First-principles data

## gas-phase reaction Hf(nBu)Cl3 → HfHCl3 + C4H8, C4H8: 1-butene
transition-state theory on r2SCAN-D4//PBE0-D3(BJ) results
remark: not checked against measurements; the saddle lies below the separated products
log10 of the high-pressure-limit rate constant in s⁻¹ at 200 °C: -0.1
log10 of the high-pressure-limit rate constant in s⁻¹ at 300 °C: 2.2
log10 of the high-pressure-limit rate constant in s⁻¹ at 400 °C: 3.8